Compound	Functional	Electron band mass [m0]
beta-NaS	DFT-PBEsol	0.47